DFT results

ScZr8 (space group P6/mmm), (10-10) face, 7.4 Å thick; HSE06; electronic density of states near the Fermi level (within about 0.2 eV) 1.226 states/eV per atom
SrIr5Zn7 (space group C2), neutral Ir vacancy (next to 4 Ir and 6 Zn), 26-atom cell; GGA-PBEsol; electronic density of states near the Fermi level (within about 0.4 eV) 0.552 states/eV per atom
Pt2NiAl4 (space group R-3m); r2SCAN+rVV10; electronic density of states near the Fermi level (within about 0.2 eV) 0.387 states/eV per atom
YNb17C9 (space group R3m); optB88-vdW; electronic density of states near the Fermi level (within about 0.4 eV) 0.576 states/eV per atom
quadruple perovskite LaRu4Cu3O12; r2SCAN+rVV10; electronic density of states near the Fermi level (within about 0.4 eV) 0.732 states/eV per atom
Ni3InSnSe2 (space group R-3m), neutral tin on the indium site (SnIn), 28-atom supercell, referenced to the pure elements; vdW-DF-cx (remark: doubtful: it includes the strain energy of another functional's geometry); E_f 0.09 eV
zinc blende SiSn, gallium atom occupying a tin lattice site (GaSn), 1/16 substitution; SevenNet-0+D3(BJ) (machine-learned potential); substitution energy E_sub -0.20 eV
Sc4Zn (space group I4/mmm); GGA-PBEsol; electronic density of states near the Fermi level (within about 0.4 eV) 1.448 states/eV per atom
SrGa2Si2 (space group P-3m1), (11-20) face, 8.4 Å thick; PET-OMat-S (machine-learned potential); γ_surf 0.60 J m-2
BaYPt2P2 (space group P-3m1), (11-20) surface, 4.1 Å film; GGA-PBEsol (remark: doubtful); electronic density of states near the Fermi level (within about 0.2 eV) 0.339 states/eV per atom
melilite-type Ba2FeGe2O7; PBEsol+DMFT; largest long-lived d-shell local moment in the paramagnetic state 3.848 μB; maximum instantaneous local moment of a d shell 3.868 μB
NbCo2Al3 (space group P4/mmm); GGA-PBEsol; lowest zone-centre optic mode frequency (negative when imaginary) 137.9 cm⁻¹